Relaxed structures from a DFT study of interstitial F at the As core of the perfect 60° dislocation in GaAs (F-43m)

They can include metastable forms and reference structures, such as a clean host or a free molecule. Learned potentials proposed many of the starting structures, and made any amorphous part.

The defect in the dipole's cell (As288FGa288, net moment 1 μB), relaxed in r2SCAN:
577
Lattice="18.9511 -19.7375 -0.8986 22.6495 19.7375 0.508 0 0 16.0337" pbc="T T T"
As 24.823 -0.431 -0.212
As 23.019 -3.706 0.028
Ga 18.351 -2.876 0.024
Ga 25.324 -2.867 0.027
Ga 23.184 -6.169 0.149
As 16.111 -3.741 0.12
As 20.65 -16.862 0.201
Ga 23.028 -16.021 0.199
As 23.193 -13.555 0.232
As 25.609 -10.267 0.233
Ga 20.932 -9.452 0.222
As 20.879 -6.992 0.169
As 27.96 -6.91 0.213
Ga 16.277 -6.189 0.231
As 30.339 -3.43 0.194
Ga 11.657 -3.12 0.189
Ga 16.128 -16.044 0.259
As 16.283 -13.592 0.318
Ga 25.555 -12.758 0.251
Ga 18.584 -12.744 0.259
As 18.629 -10.288 0.264
Ga 27.953 -9.427 0.276
Ga 30.302 -5.985 0.277
Ga 14.085 -9.512 0.384
As 14.036 -7.096 0.39
As 11.79 -10.294 0.5
Ga 32.878 -2.737 0.493
Ga 9.487 -6.349 0.599
As 7.173 -7.04 0.705
As 9.464 -3.948 0.707
As 40.435 -0.44 0.654
As 33.504 -0.317 0.733
Ga 35.914 0.443 0.686
As 36.464 2.865 0.83
Ga 5.196 -2.839 0.863
As 5.814 -0.429 1.043
Ga 1.208 0.439 1.037
Ga 32.139 3.967 1.003
Ga 34.447 7.038 0.952
Ga 8.296 0.397 1.144
As 8.842 2.816 1.138
As 29.903 3.109 1.14
As 32.133 6.356 1.053
As 11.306 6.081 1.246
Ga 27.565 7.078 1.235
As 27.528 9.499 1.249
Ga 29.821 10.286 1.152
Ga 11.35 3.557 1.287
Ga 13.657 6.949 1.337
As 13.663 9.465 1.281
Ga 22.979 10.284 1.347
Ga 25.341 13.594 1.331
F 11.475 0.657 1.393
Ga 25.446 3.745 1.415
As 18.409 6.162 1.416
As 25.316 6.191 1.352
Ga 20.715 6.987 1.406
As 20.674 9.449 1.376
Ga 16.008 10.283 1.352
As 23.036 12.741 1.373
As 16.068 12.768 1.355
Ga 18.43 13.56 1.394
As 25.523 16.048 1.408
As 16.255 2.858 1.483
As 23.211 2.863 1.512
Ga 18.562 3.696 1.506
As 18.626 16.023 1.453
Ga 21.002 16.862 1.458
As 14.425 -0.506 1.617
Ga 16.663 0.413 1.717
As 21.373 -0.438 1.784
As 28.273 -0.355 1.783
Ga 23.625 0.425 1.752
As 19.527 -3.718 2.045
Ga 21.8 -2.88 2.004
As 26.607 -3.652 2.074
Ga 14.93 -2.913 2.101
Ga 28.951 -2.767 2.128
Ga 30.269 0.905 2.069
As 17.206 -16.891 2.248
Ga 19.54 -16.023 2.211
Ga 22.043 -12.731 2.236
As 22.097 -10.266 2.228
Ga 24.426 -9.448 2.228
As 17.427 -7.014 2.232
As 24.392 -6.972 2.169
Ga 19.705 -6.172 2.166
Ga 26.718 -6.131 2.195
As 19.715 -13.565 2.255
Ga 15.189 -12.746 2.338
As 29.117 -10.296 2.304
Ga 17.49 -9.46 2.272
As 31.478 -6.878 2.313
As 12.726 -3.802 2.291
As 15.213 -10.316 2.37
Ga 12.867 -6.234 2.371
Ga 10.644 -9.512 2.522
Ga 33.857 -6.118 2.455
As 34.017 -3.634 2.504
As 10.617 -7.108 2.579
Ga 36.454 -2.863 2.563
Ga 6.083 -6.207 2.739
As 36.971 -0.433 2.678
Ga 39.353 0.415 2.663
As 6.177 -3.775 2.839
Ga 8.479 -3.089 2.795
Ga 32.573 0.73 2.78
Ga 12.611 0.457 2.89
Ga 35.466 3.786 2.854
As 35.543 6.207 2.934
As 2.303 -0.416 3.023
Ga 4.697 0.431 3.037
As 33.174 3.084 2.975
As 9.095 -0.743 3.142
As 5.213 2.868 3.096
Ga 7.651 3.644 3.142
Ga 31 7.119 3.08
As 30.97 9.522 3.134
Ga 28.762 3.906 3.162
As 7.761 6.132 3.167
As 28.721 6.314 3.222
Ga 10.138 6.919 3.248
As 12.636 2.872 3.316
As 24.116 9.457 3.343
Ga 12.49 10.33 3.266
Ga 26.398 10.306 3.27
As 26.434 12.743 3.317
As 26.599 2.917 3.425
As 14.881 6.137 3.367
As 21.882 6.16 3.415
Ga 17.208 6.975 3.407
Ga 24.161 7.007 3.36
As 17.183 9.451 3.365
Ga 19.513 10.267 3.38
As 19.577 12.732 3.395
Ga 21.907 13.564 3.387
As 22.107 16.021 3.449
Ga 24.444 16.891 3.425
As 19.762 2.857 3.536
Ga 15.005 3.651 3.456
Ga 22.035 3.703 3.5
Ga 20.143 0.408 3.738
Ga 27.045 0.501 3.736
As 17.881 -0.442 3.763
As 24.826 -0.43 3.798
As 23.02 -3.706 4.036
Ga 18.319 -2.879 4.013
Ga 25.324 -2.866 4.035
As 16.082 -3.747 4.131
As 20.65 -16.862 4.204
Ga 23.028 -16.023 4.202
As 23.193 -13.556 4.238
As 25.609 -10.266 4.244
Ga 20.932 -9.451 4.23
As 20.879 -6.991 4.177
As 27.959 -6.911 4.224
Ga 16.268 -6.184 4.229
Ga 23.184 -6.168 4.158
As 30.339 -3.43 4.203
Ga 16.129 -16.047 4.266
As 16.285 -13.596 4.324
Ga 25.554 -12.755 4.265
Ga 18.585 -12.743 4.266
As 18.63 -10.287 4.27
Ga 27.953 -9.429 4.291
Ga 30.302 -5.986 4.287
Ga 14.07 -9.475 4.369
As 14.009 -7.049 4.36
Ga 11.699 -3.013 4.38
As 11.207 -0.639 4.447
As 11.787 -10.286 4.504
Ga 32.878 -2.737 4.501
Ga 9.486 -6.358 4.62
As 7.173 -7.043 4.72
As 9.512 -3.974 4.745
As 40.432 -0.443 4.652
As 33.504 -0.318 4.741
Ga 35.915 0.443 4.693
As 36.464 2.864 4.837
Ga 5.18 -2.855 4.87
Ga 1.204 0.44 5.025
Ga 32.141 3.97 5.01
Ga 34.447 7.045 4.957
As 5.718 -0.437 5.068
Ga 8.144 0.34 5.094
As 29.905 3.11 5.147
As 32.134 6.359 5.059
As 8.819 2.756 5.15
Ga 27.564 7.077 5.244
Ga 29.821 10.285 5.162
Ga 11.342 3.481 5.319
As 11.309 6.026 5.278
Ga 13.651 6.93 5.348
As 13.657 9.452 5.291
As 27.528 9.498 5.258
Ga 25.336 13.587 5.338
Ga 25.443 3.744 5.422
As 18.399 6.143 5.423
As 25.315 6.189 5.36
Ga 20.705 6.976 5.414
As 20.669 9.44 5.384
Ga 16.003 10.274 5.361
Ga 22.974 10.278 5.355
As 23.032 12.735 5.381
As 16.065 12.762 5.363
Ga 18.426 13.556 5.401
As 25.511 16.039 5.413
As 16.238 2.803 5.495
As 23.208 2.861 5.519
Ga 18.535 3.671 5.513
As 18.624 16.019 5.459
Ga 20.999 16.86 5.461
As 14.409 -0.621 5.555
Ga 16.606 0.327 5.729
As 21.355 -0.44 5.782
As 28.276 -0.354 5.791
Ga 23.612 0.422 5.755
As 19.514 -3.715 6.041
Ga 21.789 -2.88 6.007
As 26.607 -3.651 6.082
Ga 28.952 -2.767 6.137
Ga 30.272 0.906 6.078
Ga 19.541 -16.026 6.217
Ga 22.042 -12.732 6.243
As 22.097 -10.267 6.235
Ga 24.425 -9.447 6.237
As 17.422 -7.015 6.232
As 24.392 -6.972 6.177
Ga 19.698 -6.168 6.17
Ga 26.717 -6.13 6.203
Ga 14.968 -2.902 6.166
As 17.207 -16.895 6.254
As 19.715 -13.567 6.261
Ga 15.187 -12.739 6.335
As 29.117 -10.311 6.315
Ga 17.487 -9.461 6.276
As 31.477 -6.884 6.321
As 15.205 -10.306 6.353
Ga 12.876 -6.284 6.395
As 12.784 -3.879 6.367
Ga 10.641 -9.527 6.536
Ga 33.855 -6.122 6.463
As 34.016 -3.637 6.511
As 10.617 -7.13 6.595
Ga 36.452 -2.865 6.57
Ga 6.079 -6.207 6.749
As 36.973 -0.436 6.684
Ga 39.357 0.412 6.667
As 6.17 -3.776 6.846
Ga 8.474 -3.09 6.788
Ga 32.576 0.73 6.789
Ga 35.466 3.787 6.86
As 35.543 6.209 6.939
As 2.249 -0.418 7.03
Ga 4.615 0.443 7.045
As 33.175 3.085 6.981
As 9.062 -0.727 7.122
As 5.199 2.866 7.104
Ga 7.647 3.625 7.149
Ga 30.997 7.112 7.088
As 30.966 9.513 7.144
Ga 28.761 3.902 7.169
As 7.758 6.118 7.173
As 28.719 6.309 7.229
As 12.663 2.666 7.333
Ga 10.136 6.896 7.262
Ga 12.487 10.322 7.275
Ga 26.395 10.304 7.278
As 26.43 12.74 7.325
As 26.597 2.914 7.431
Ga 14.972 3.625 7.445
As 14.873 6.115 7.373
As 21.88 6.157 7.423
Ga 17.201 6.96 7.412
Ga 24.158 7.005 7.367
As 17.177 9.439 7.372
As 24.113 9.454 7.351
Ga 19.506 10.259 7.387
As 19.571 12.725 7.402
Ga 21.9 13.559 7.394
Ga 24.429 16.885 7.43
Ga 13.188 0.174 7.467
As 19.759 2.851 7.541
Ga 22.032 3.7 7.507
As 22.095 16.017 7.456
Ga 27.042 0.499 7.74
As 17.894 -0.455 7.768
As 24.822 -0.431 7.799
Ga 20.15 0.405 7.751
As 23.016 -3.706 8.039
Ga 18.346 -2.883 8.036
Ga 25.321 -2.866 8.04
As 16.123 -3.781 8.148
As 20.643 -16.862 8.215
Ga 23.021 -16.021 8.211
As 23.189 -13.555 8.247
Ga 20.93 -9.452 8.236
As 20.877 -6.992 8.181
As 27.959 -6.913 8.231
Ga 23.181 -6.168 8.164
As 30.339 -3.431 8.211
Ga 16.129 -16.048 8.27
As 16.283 -13.596 8.322
Ga 25.552 -12.76 8.269
Ga 18.584 -12.746 8.273
As 18.628 -10.29 8.275
As 25.607 -10.269 8.251
Ga 27.952 -9.432 8.295
Ga 16.281 -6.213 8.25
Ga 30.301 -5.987 8.294
Ga 14.08 -9.515 8.377
As 14.031 -7.101 8.366
Ga 11.648 -3.051 8.372
As 11.157 -0.674 8.44
As 11.788 -10.299 8.515
Ga 32.88 -2.737 8.509
Ga 9.475 -6.376 8.626
As 7.162 -7.057 8.728
As 40.419 -0.443 8.667
As 33.508 -0.318 8.748
Ga 35.92 0.442 8.701
As 9.47 -3.994 8.752
As 36.464 2.864 8.844
Ga 5.161 -2.863 8.871
As 5.649 -0.44 9.048
Ga 1.183 0.442 9.043
Ga 32.139 3.965 9.018
Ga 34.446 7.035 8.967
Ga 8.053 0.312 9.07
As 32.132 6.353 9.068
As 8.802 2.722 9.151
As 29.903 3.106 9.155
Ga 29.814 10.274 9.17
Ga 11.349 3.405 9.293
As 11.314 5.978 9.281
Ga 27.561 7.072 9.251
As 13.655 9.44 9.298
As 27.522 9.491 9.266
Ga 25.329 13.583 9.344
Ga 25.443 3.742 9.429
As 18.4 6.144 9.43
As 25.313 6.186 9.367
Ga 13.645 6.914 9.352
Ga 20.706 6.976 9.422
As 20.666 9.438 9.391
Ga 16 10.267 9.367
Ga 22.971 10.276 9.362
As 23.025 12.732 9.388
As 16.063 12.757 9.371
Ga 18.423 13.553 9.409
As 25.497 16.034 9.419
As 16.242 2.818 9.495
As 23.209 2.859 9.525
Ga 18.545 3.676 9.519
As 18.619 16.017 9.468
Ga 20.993 16.858 9.47
As 14.415 -0.557 9.682
Ga 16.659 0.364 9.726
As 21.372 -0.442 9.788
As 28.272 -0.356 9.798
Ga 23.623 0.422 9.763
Ga 21.805 -2.882 10.019
As 19.534 -3.721 10.057
As 26.604 -3.651 10.088
Ga 14.955 -2.94 10.123
Ga 28.95 -2.767 10.143
Ga 30.27 0.901 10.083
Ga 19.538 -16.026 10.229
As 22.093 -10.267 10.244
Ga 24.422 -9.448 10.243
As 17.435 -7.028 10.25
As 24.389 -6.972 10.184
Ga 19.708 -6.174 10.181
Ga 26.714 -6.129 10.208
As 17.203 -16.89 10.265
As 19.711 -13.567 10.272
Ga 15.192 -12.759 10.344
Ga 22.039 -12.732 10.252
As 29.118 -10.315 10.315
Ga 17.494 -9.473 10.29
As 31.477 -6.884 10.328
As 12.788 -3.938 10.317
As 15.217 -10.332 10.361
Ga 12.886 -6.34 10.382
Ga 10.639 -9.536 10.544
Ga 33.855 -6.121 10.47
As 34.017 -3.637 10.52
As 10.612 -7.139 10.602
Ga 36.454 -2.864 10.581
As 36.973 -0.434 10.697
Ga 39.357 0.415 10.686
Ga 6.071 -6.214 10.753
As 6.156 -3.784 10.848
Ga 8.451 -3.07 10.786
Ga 32.574 0.727 10.796
Ga 35.466 3.782 10.87
As 35.543 6.202 10.949
As 2.245 -0.417 11.043
As 33.174 3.082 10.99
As 9.014 -0.712 11.076
Ga 4.607 0.447 11.053
As 5.197 2.867 11.11
Ga 7.649 3.623 11.145
Ga 30.996 7.106 11.096
Ga 28.76 3.899 11.177
As 7.756 6.115 11.178
As 28.717 6.305 11.237
As 30.964 9.506 11.15
Ga 10.136 6.89 11.251
Ga 12.487 10.322 11.278
Ga 26.392 10.301 11.286
As 26.423 12.736 11.332
As 12.665 2.67 11.374
As 26.596 2.912 11.44
As 14.874 6.114 11.381
As 21.882 6.159 11.43
Ga 17.203 6.961 11.42
Ga 24.16 7.004 11.375
As 17.177 9.44 11.38
As 24.112 9.453 11.359
Ga 19.507 10.26 11.395
As 19.57 12.726 11.41
Ga 21.899 13.559 11.402
Ga 24.422 16.885 11.436
As 19.768 2.856 11.548
Ga 14.988 3.624 11.46
Ga 22.039 3.703 11.514
As 22.091 16.017 11.464
Ga 13.295 0.242 11.683
As 17.915 -0.447 11.77
As 24.824 -0.432 11.811
Ga 20.171 0.41 11.751
Ga 27.043 0.498 11.75
Ga 18.354 -2.881 12.038
As 16.12 -3.761 12.134
As 23.021 -3.707 12.054
Ga 25.325 -2.867 12.052
As 20.646 -16.862 12.226
Ga 23.023 -16.024 12.221
Ga 20.931 -9.453 12.248
As 20.879 -6.992 12.195
As 27.958 -6.91 12.234
Ga 23.184 -6.17 12.175
As 30.338 -3.43 12.218
Ga 16.128 -16.046 12.285
As 16.282 -13.594 12.342
As 23.19 -13.557 12.255
Ga 25.552 -12.759 12.274
Ga 18.584 -12.747 12.286
As 18.629 -10.292 12.292
As 25.607 -10.268 12.256
Ga 27.951 -9.426 12.293
Ga 16.282 -6.206 12.251
Ga 30.301 -5.986 12.3
Ga 14.09 -9.541 12.379
As 14.047 -7.132 12.358
Ga 11.705 -3.257 12.362
As 11.249 -0.879 12.42
As 11.79 -10.301 12.524
Ga 32.879 -2.737 12.518
Ga 9.465 -6.39 12.635
As 7.154 -7.066 12.733
As 9.455 -4.004 12.744
As 40.432 -0.441 12.683
Ga 35.916 0.442 12.712
As 33.505 -0.318 12.758
Ga 5.154 -2.858 12.866
As 36.464 2.864 12.855
Ga 8.05 0.334 13.034
Ga 32.139 3.964 13.027
Ga 34.446 7.032 12.976
As 5.657 -0.431 13.053
Ga 1.204 0.44 13.068
As 32.132 6.351 13.077
As 8.805 2.737 13.159
As 29.902 3.106 13.164
Ga 29.811 10.265 13.176
Ga 11.349 3.471 13.304
As 11.31 6.018 13.285
Ga 27.56 7.068 13.259
As 13.658 9.451 13.304
As 27.519 9.487 13.274
Ga 25.444 3.741 13.438
As 18.41 6.159 13.439
As 25.312 6.185 13.376
Ga 13.653 6.929 13.358
Ga 20.715 6.985 13.43
As 20.671 9.446 13.4
Ga 16.004 10.274 13.375
Ga 22.975 10.28 13.371
As 23.027 12.736 13.397
As 16.066 12.762 13.379
Ga 18.427 13.557 13.419
Ga 25.33 13.586 13.351
As 25.492 16.039 13.426
As 16.269 2.838 13.507
As 23.209 2.86 13.535
Ga 18.566 3.694 13.527
As 18.624 16.02 13.478
Ga 21 16.861 13.484
As 14.525 -0.502 13.748
As 21.365 -0.439 13.803
As 28.273 -0.356 13.807
Ga 16.752 0.396 13.752
Ga 23.62 0.422 13.773
Ga 21.801 -2.879 14.029
As 19.526 -3.715 14.069
As 26.607 -3.652 14.099
Ga 14.973 -2.927 14.12
Ga 30.269 0.903 14.094
Ga 19.541 -16.026 14.24
As 24.392 -6.974 14.194
Ga 19.704 -6.17 14.192
Ga 26.718 -6.132 14.218
Ga 28.951 -2.768 14.153
As 17.206 -16.891 14.276
As 19.714 -13.568 14.282
Ga 22.042 -12.733 14.261
As 22.097 -10.268 14.254
As 29.115 -10.29 14.317
Ga 17.489 -9.463 14.3
Ga 24.426 -9.449 14.252
As 17.427 -7.015 14.26
As 31.478 -6.878 14.336
As 12.858 -4.034 14.324
Ga 15.189 -12.745 14.362
As 15.209 -10.313 14.39
Ga 12.925 -6.419 14.394
Ga 33.857 -6.118 14.479
As 34.017 -3.634 14.529
Ga 10.638 -9.536 14.552
As 10.622 -7.137 14.605
Ga 36.455 -2.863 14.589
As 36.973 -0.434 14.705
Ga 39.357 0.415 14.695
Ga 6.066 -6.223 14.759
As 6.123 -3.79 14.85
Ga 8.411 -3.108 14.778
Ga 32.573 0.729 14.806
Ga 35.465 3.785 14.88
As 11.281 -0.967 14.963
As 33.174 3.084 15
As 35.543 6.206 14.96
As 8.892 -0.699 15.08
As 2.289 -0.416 15.065
Ga 4.675 0.439 15.099
As 5.204 2.87 15.122
Ga 30.996 7.107 15.105
Ga 7.644 3.632 15.152
Ga 28.76 3.901 15.187
As 7.759 6.125 15.184
As 28.717 6.307 15.247
As 30.964 9.507 15.159
Ga 10.13 6.929 15.256
Ga 12.49 10.33 15.287
Ga 26.393 10.3 15.295
As 26.42 12.735 15.34
As 12.675 2.809 15.373
As 26.596 2.913 15.449
As 14.889 6.152 15.389
As 21.884 6.162 15.44
Ga 17.218 6.982 15.43
Ga 24.162 7.006 15.385
As 17.186 9.456 15.39
As 24.113 9.454 15.368
Ga 19.515 10.27 15.405
As 19.577 12.734 15.42
Ga 21.907 13.565 15.413
Ga 15.018 3.675 15.461
Ga 22.042 3.707 15.525
As 22.105 16.022 15.478
Ga 24.441 16.89 15.456
Ga 13.193 0.405 15.637
As 19.77 2.862 15.561
As 17.922 -0.438 15.812
Ga 20.177 0.417 15.778
Ga 27.042 0.499 15.759
